Crystal, Symmetry, Theory, Formation energy from the elements [eV atom⁻¹]
VCrO2, No. 166, r²SCAN, -2.0
K2BaCrAs2, C2/m, r²SCAN, -0.6
Ir4KB4, No. 87, r²SCAN, -0.2
Ta3Hf4In3O20, No. 4, r2SCANh, -3.1